Computed values

Calculations on an O atom (bonded to 2 Ga and 2 Zn; 2.02 Å from the defect) at an O vacancy (charge +2; the missing O was bonded to 2 Ga and 2 Zn; nearest metals Ga at 1.9 Å, Zn at 2.4 Å, Ga at 2.4 Å, Zn at 2.5 Å and Zn at 3.6 Å) in amorphous InGaZnO_x (In/Ga/Zn molar ratio 2/1/3) with HSE06 on r2SCAN geometries (remark: such values missed their lab check; a learned potential made the glass; includes a lasting rearrangement of the glass) yield a ¹⁷O QCC (C_Q) of -3.31 MHz.
Calculations on an O atom (bonded to 1 In, 1 Ga and 2 Zn; 2.72 Å from the defect) at an O vacancy holding one H (charge -1; as H on metal; the missing O was bonded to 1 In and 3 Zn; nearest metals Zn at 1.7 Å, Zn at 1.9 Å, In at 2.0 Å, Zn at 2.1 Å and Zn at 3.3 Å) in amorphous In-Ga-Zn oxide (In:Ga:Zn = 3:1:2) with HSE06 on r2SCAN geometries (remark: such values missed their lab check; a learned potential made the glass; it may ionize in a larger cell; metals trap two of the electrons, and in HSE06 such forms are almost never as stable as charge +1) yield a ¹⁷O QCC (C_Q) of 2.46 MHz.
Calculations on an O atom (bonded to 2 Ga and 1 Zn; 2.77 Å from the defect) at an O vacancy with one H 3.8 Å away (charge -1; as H on metal; the missing O was bonded to 1 In, 1 Ga and 2 Zn; the metals nearest to the vacant site are Zn at 1.6 Å, In at 1.6 Å, Zn at 2.1 Å, Zn at 2.4 Å and Ga at 2.9 Å) in amorphous InGaZnO_x (In/Ga/Zn molar ratio 1/1/4) with LAK on r2SCAN geometries (remark: such values missed their lab check; a learned potential made the glass; it may ionize in a larger cell; metals trap two of the electrons, and in HSE06 such forms are almost never as stable as charge +1) yield a ¹⁷O QCC (C_Q) of 4.68 MHz.
With LAK on r2SCAN geometries, we obtain for an O atom (bonded to 2 In, 1 Ga and 1 Zn; 2.73 Å from the defect) at interstitial H (charge +1; as a hydroxyl; nearest metals Ga at 2.4 Å, Zn at 2.5 Å, In at 2.6 Å, In at 2.8 Å and Zn at 3.4 Å) in amorphous In-Ga-Zn oxide (In:Ga:Zn = 1:4:1) (remark: such values missed their lab check; a learned potential made the glass) a ¹⁷O QCC (C_Q) of 1.20 MHz.
Calculations on an O atom (bonded to 4 In at 2.05 to 2.30 Å) in amorphous In-Zn-O with In:Zn = 2:1 (defect-free, melt-quenched sample 3) with r2SCAN with semicore states (remark: such values missed their lab check; a learned potential made the glass) yield a ¹⁷O QCC (C_Q) of -3.85 MHz.
With HSE06 on r2SCAN geometries, we obtain for an O atom (bonded to 1 In, 2 Ga and 1 Zn; 2.76 Å from the defect) at an O vacancy holding two H (charge +2; as one H on metal and a hydroxyl; the missing O was bonded to 2 In and 1 Ga; nearest metals Ga at 1.8 Å, In at 2.1 Å, In at 2.5 Å, Ga at 2.9 Å and Zn at 3.1 Å) in amorphous InGaZnO_x (In/Ga/Zn molar ratio 2/3/1) (remark: such values missed their lab check; a learned potential made the glass) a ¹⁷O QCC (C_Q) of 3.31 MHz.
Calculations on an O atom (bonded to 1 In and 2 Ga at 1.83 to 2.11 Å) in amorphous In-Ga-Zn oxide (In:Ga:Zn = 3:2:1) (defect-free, quenched sample 5) with LAK on r2SCAN geometries (remark: such values missed their lab check; a learned potential made the glass) yield a ¹⁷O QCC (C_Q) of 4.49 MHz.
Calculations on an O atom (bonded to 3 In and 1 Ga; 3.09 Å from the defect) at interstitial H (charge +1; as a hydroxyl; nearest metals Ga at 2.4 Å, In at 2.6 Å, In at 2.7 Å, In at 2.8 Å and In at 3.1 Å) in amorphous In-Ga oxide (In:Ga = 3:1) with LAK on r2SCAN geometries (remark: such values missed their lab check; a learned potential made the glass) yield a ¹⁷O QCC (C_Q) of -1.76 MHz.
With LAK on r2SCAN geometries, we obtain for an O atom (bonded to 1 Ga and 2 Zn at 1.82 to 1.91 Å) (the lower in coupling of 2 such) in amorphous Ga-Zn-O with Ga:Zn = 2:1 (defect-free, melt-quenched sample 4) (remark: such values missed their lab check; a learned potential made the glass) a ¹⁷O QCC (C_Q) of 4.29 MHz.
With DFT (r2SCAN), we obtain for an O atom (bonded to 4 In; 2.32 Å from the defect) at an O vacancy (charge +2; the missing O was bonded to 4 In; nearest metals In at 1.8 Å, In at 2.4 Å, In at 2.9 Å, In at 3.0 Å and Zn at 3.2 Å) in amorphous In-Zn-O with In:Zn = 5:1 (remark: such values missed their lab check; a learned potential made the glass) a ¹⁷O QCC (C_Q) of -3.23 MHz and a η$_{Q}$ of 0.33.
With LAK on r2SCAN geometries, we obtain for an O atom (bonded to 2 In and 1 Ga at 1.83 to 2.14 Å) in amorphous InGaZnO_x (In/Ga/Zn molar ratio 3/1/1) (defect-free, melt-quenched sample 6) (remark: such values missed their lab check; a learned potential made the glass) a ¹⁷O QCC (C_Q) of 3.70 MHz.
Calculations on an O atom (bonded to 1 In, 1 Ga and 2 Zn; 3.29 Å from the defect) at an O vacancy with one H 3.7 Å away (charge -1; as H on metal; the missing O was bonded to 1 In, 1 Ga and 2 Zn; the metals nearest to the vacant site are Ga at 1.2 Å, Ga at 1.7 Å, Ga at 2.8 Å, Zn at 3.0 Å and In at 3.3 Å) in amorphous InGaZnO$_{4}$ quenched at 3 K/ps with DFT (r2SCAN) (remark: such values missed their lab check; a learned potential made the glass; it may ionize in a larger cell; metals trap two of the electrons, and in HSE06 such forms are almost never as stable as charge +1; the sign means little, as η is near 1) yield a ¹⁷O QCC (C_Q) of 3.12 MHz and a η$_{Q}$ of 0.99.
Calculations on an O atom (bonded to 2 Ga and 1 Zn; 3.02 Å from the defect) at an O vacancy holding one H (charge +1; as H on metal; the missing O was bonded to 2 Ga and 1 Zn; nearest metals Ga at 1.8 Å, Zn at 2.2 Å, Ga at 2.9 Å, Zn at 3.1 Å and Zn at 3.2 Å) in amorphous InGaZnO_x (In/Ga/Zn molar ratio 1/1/2) with HSE06 on r2SCAN geometries (remark: such values missed their lab check; a learned potential made the glass; includes a lasting rearrangement of the glass) yield a ¹⁷O QCC (C_Q) of 3.96 MHz.
With DFT (r2SCAN), we obtain for an O atom (bonded to 2 In and 2 Zn; 3.80 Å from the defect) at interstitial H (charge -1; as a hydroxyl; nearest metals Zn at 2.4 Å, Zn at 2.4 Å, Zn at 2.7 Å, Zn at 2.7 Å and Zn at 3.0 Å) in amorphous In-Zn oxide (In:Zn = 1:5) (remark: such values missed their lab check; a learned potential made the glass; it may ionize in a larger cell; metals trap two of the electrons, and in HSE06 such forms are almost never as stable as charge +1; includes a lasting rearrangement of the glass) a ¹⁷O QCC (C_Q) of -2.43 MHz and a η$_{Q}$ of 0.31.
Calculations on an O atom (bonded to 2 In and 2 Zn; 3.54 Å from the defect) at interstitial H (charge -1; as a hydroxyl; nearest metals Zn at 2.3 Å, Zn at 2.5 Å, In at 2.6 Å, In at 2.6 Å and In at 2.8 Å) in amorphous In-Zn oxide (In:Zn = 1:2) with HSE06 on r2SCAN geometries (remark: such values missed their lab check; a learned potential made the glass; it may ionize in a larger cell; metals trap two of the electrons, and in HSE06 such forms are almost never as stable as charge +1; includes a lasting rearrangement of the glass) yield a ¹⁷O QCC (C_Q) of 3.36 MHz.
Calculations on an O atom (bonded to 1 In, 1 Ga and 1 Zn at 1.82 to 2.24 Å) in amorphous In-Ga-Zn oxide (In:Ga:Zn = 1:3:2) (defect-free, quenched sample 6) with LAK on r2SCAN geometries (remark: such values missed their lab check; a learned potential made the glass) yield a ¹⁷O QCC (C_Q) of 2.48 MHz.
With DFT (r2SCAN), we obtain for an O atom (bonded to 1 In and 2 Ga; 1.65 Å from the defect) at an O vacancy (charge +2; the missing O was bonded to 3 Ga; nearest metals Ga at 1.6 Å, Ga at 2.0 Å, Ga at 2.1 Å, In at 2.9 Å and Ga at 3.6 Å) in amorphous In-Ga-O with In:Ga = 1:5 (remark: such values missed their lab check; a learned potential made the glass) a ¹⁷O QCC (C_Q) of 5.64 MHz and a η$_{Q}$ of 0.27.
With HSE06 on r2SCAN geometries, we obtain for an O atom (bonded to 2 Ga and 1 Zn; 3.70 Å from the defect) at interstitial H (charge +1; as a hydroxyl; nearest metals Ga at 2.4 Å, Ga at 2.5 Å, Zn at 2.6 Å, Zn at 2.7 Å and Ga at 2.9 Å) in amorphous InGaZnO_x (In/Ga/Zn molar ratio 1/3/6) (remark: such values missed their lab check; a learned potential made the glass) a ¹⁷O QCC (C_Q) of 5.42 MHz.
With DFT (r2SCAN), we obtain for an O atom (bonded to 1 In, 1 Ga and 2 Zn; 2.89 Å from the defect) at an O vacancy with one H 3.2 Å away (charge -1; as H on metal; the missing O was bonded to 2 In, 1 Ga and 1 Zn; the metals nearest to the vacant site are Ga at 1.5 Å, In at 1.9 Å, In at 2.1 Å, Ga at 3.7 Å and In at 3.8 Å) in amorphous InGaZnO_x (In/Ga/Zn molar ratio 4/1/1) (remark: such values missed their lab check; a learned potential made the glass; it may ionize in a larger cell; metals trap two of the electrons, and in HSE06 such forms are almost never as stable as charge +1; includes a lasting rearrangement of the glass) a ¹⁷O QCC (C_Q) of -2.62 MHz and a η$_{Q}$ of 0.85.
Calculations on an O atom (bonded to 1 In and 3 Ga; 3.92 Å from the defect) at an O vacancy (charge +2; the missing O was bonded to 1 In and 2 Ga; nearest metals Ga at 1.7 Å, Ga at 2.0 Å, In at 2.5 Å, Ga at 3.0 Å and Ga at 3.0 Å) in amorphous In-Ga oxide (In:Ga = 1:2) with DFT (r2SCAN) (remark: such values missed their lab check; a learned potential made the glass) yield a ¹⁷O QCC (C_Q) of -1.78 MHz and a η$_{Q}$ of 0.69.
Calculations on an O atom (bonded to 2 Ga and 1 Zn at 1.82 to 1.98 Å) in amorphous Ga-Zn-O with Ga:Zn = 5:1 (defect-free, melt-quenched sample 3) with r2SCAN with semicore states (remark: such values missed their lab check; a learned potential made the glass) yield a ¹⁷O QCC (C_Q) of 6.06 MHz.
Calculations on an O atom (neighbours Ga at 1.84 Å (which has 3 O), In at 2.09 Å (5 O), In at 2.13 Å (6 O); 3.39 Å from the defect) at an O vacancy holding one H (charge -1; as H on metal; the missing O was bonded to 2 In and 2 Ga; nearest metals In at 1.9 Å, Ga at 1.9 Å, Ga at 2.1 Å, In at 2.6 Å and Ga at 3.5 Å) in amorphous In-Ga-O with In:Ga = 2:1 with LAK on r2SCAN geometries (remark: such values missed their lab check; a learned potential made the glass; metals trap two of the electrons, and in HSE06 such forms are almost never as stable as charge +1) yield a ¹⁷O QCC (C_Q) of 3.98 MHz and a η$_{Q}$ of 0.06.
With HSE06 on r2SCAN geometries, we obtain for an O atom (bonded to 3 In and 1 Ga; to 2 In and 1 Ga without the defect; 3.33 Å from the defect) at an O vacancy holding one H (charge -1; as H on metal; the missing O was bonded to 2 In and 1 Ga; nearest metals Ga at 1.5 Å, In at 1.8 Å, In at 2.3 Å, Ga at 3.0 Å and Ga at 3.3 Å) in amorphous In-Ga-O with In:Ga = 1:1 (remark: such values missed their lab check; a learned potential made the glass; it may ionize in a larger cell; metals trap two of the electrons, and in HSE06 such forms are almost never as stable as charge +1) a ¹⁷O QCC (C_Q) of 4.07 MHz.
Calculations on an O atom (bonded to 1 Ga and 2 Zn at 1.79 to 1.95 Å) in amorphous Ga-Zn-O with Ga:Zn = 1:1 (defect-free, melt-quenched sample 3) with LAK on r2SCAN geometries (remark: such values missed their lab check; a learned potential made the glass) yield a ¹⁷O QCC (C_Q) of 3.82 MHz.
With HSE06 on r2SCAN geometries, we obtain for an O atom (bonded to 2 Ga and 1 Zn; 3.70 Å from the defect) at interstitial H (charge +1; as a hydroxyl; nearest metals In at 2.6 Å, Zn at 2.7 Å, In at 2.8 Å, Zn at 2.9 Å and In at 3.0 Å) in amorphous InGaZnO_x (In/Ga/Zn molar ratio 1/2/1) (remark: such values missed their lab check; a learned potential made the glass) a ¹⁷O QCC (C_Q) of 5.04 MHz.
Calculations on an O atom (bonded to 2 Ga and 2 Zn; to 2 Ga and 1 Zn without the defect; 3.23 Å from the defect) at an O vacancy holding one H (charge -1; as H on metal; the missing O was bonded to 1 Ga and 3 Zn; nearest metals Ga at 1.8 Å, Zn at 2.1 Å, Zn at 2.2 Å, Zn at 2.8 Å and Zn at 3.2 Å) in amorphous Ga-Zn oxide (Ga:Zn = 1:2) with DFT (r2SCAN) (remark: such values missed their lab check; a learned potential made the glass; metals trap two of the electrons, and in HSE06 such forms are almost never as stable as charge +1; the sign means little, as η is near 1) yield a ¹⁷O QCC (C_Q) of 2.45 MHz and a η$_{Q}$ of 0.99.
With DFT (r2SCAN), we obtain for an O atom (bonded to 2 In, 1 Ga and 1 Zn; 3.83 Å from the defect) at an O vacancy (charge 0; the missing O was bonded to 3 In and 1 Zn; nearest metals In at 1.8 Å, Zn at 2.1 Å, In at 2.3 Å, In at 2.3 Å and Ga at 3.3 Å) in amorphous In-Ga-Zn oxide (In:Ga:Zn = 2:1:1) (remark: such values missed their lab check; a learned potential made the glass) a ¹⁷O QCC (C_Q) of -2.79 MHz and a η$_{Q}$ of 0.79.
Calculations on an O atom (bonded to 3 Ga at 1.81 to 1.95 Å) in a-Ga$_{2}$O$_{3}$ (defect-free, melt-quenched sample 7) with LAK on r2SCAN geometries (remark: such values missed their lab check; a learned potential made the glass) yield a ¹⁷O QCC (C_Q) of 5.41 MHz.
Calculations on an O atom (bonded to 1 Ga and 3 Zn; 2.99 Å from the defect) at an O vacancy (charge +2; the missing O was bonded to 1 Ga and 2 Zn; nearest metals Zn at 2.2 Å, Zn at 2.3 Å, Ga at 2.7 Å, Ga at 3.1 Å and Zn at 3.3 Å) in amorphous Ga-Zn oxide (Ga:Zn = 1:5) with LAK on r2SCAN geometries (remark: such values missed their lab check; a learned potential made the glass; includes a lasting rearrangement of the glass; the sign means little, as η is near 1) yield a ¹⁷O QCC (C_Q) of 3.09 MHz.